compound & space group & functional & density of states within about 0.2 eV of the Fermi energy [states/eV per atom] & mean Fermi velocity ⟨vF⟩ [10⁵ m/s] \\
\hline
HfZrMoCu & F-43m & optB88-vdW & 0.706 & 4.219 \\